Crystal & Space group & Theory & Average volume per atom [A^3/atom] \\
\hline
NbW3O8 & P2/m & r2SCAN meta-GGA & 11.2 \\